When a Ga atom (bonded to 5 O at 1.83 to 2.10 Å) in amorphous InGaZnO4 (cooled at 3 K/ps) (defect-free, quenched sample 7) is calculated with LAK on r2SCAN geometries (remark: such values missed their lab check; a learned potential made the glass), the ⁷¹Ga C_Q is -7.3 MHz.